Task: estimate the r²SCAN result for Co$_{2}$As (space group P4/nmm) (lattice parameters set to Cu$_{2}$As values).
Answer: magnetization M 1.2 μB/atom